First-principles data

formula, space group, case, functional, result
CsLiGe2, Imm2, -, DFT-PBEsol, D_calc 2.862 g/cm³; mean NN distance 2.700 Å; unit-cell parameter a 4.848 Å; unit-cell parameter b 9.541 Å; unit-cell parameter c 7.152 Å; ⟨d⟩ from the Cs site to its 8 NNs 3.876 Å
HfOS, P2₁3, +1.5% equibiaxial strain in (001), DFT-PBEsol, D_calc 8.307 g/cm³; mean NN distance 2.227 Å; minimum first-shell distance around Hf 2.061 Å; maximum first-shell bond length around hafnium 2.075 Å; perpendicular strain ε⊥ along the (001) normal -1.447 %
ZrMoS₃Te, P3m1, -, PBE+D3(BJ), D_calc 5.574 g/cm³; mean NN distance 2.544 Å; unit-cell parameter a 3.319 Å; unit-cell parameter c 12.83 Å; ⟨d⟩ from the Zr site to its 3 NNs 2.485 Å
NaBiF₄, R3̄m, -, DFT-r2SCAN, D_calc 5.749 g/cm³; mean NN distance 2.338 Å; unit-cell parameter a 4.063 Å; ⟨d⟩ from the Bi site to its 8 NNs 2.371 Å